Calculations on perovskite SrHfO3 with 1 Hf replaced by Ge in a supercell of 8 formula units (stress-free, space group R-3, pseudocubic axes a ≤ b ≤ c) with PBEsol on r2SCAN+rVV10 geometries (remark: not checked against measurements; functionals give different space groups) yield an average BEC of Ge along a of 4.75 e, a ⟨Z*_bb⟩ of Ge of 4.75 e, a mean Born effective charge Z*_cc of Ge of 4.75 e, an average BEC of O along a of -2.70 e, a ⟨Z*_bb⟩ of O of -2.70 e and a mean Born effective charge Z*_cc of O of -2.70 e.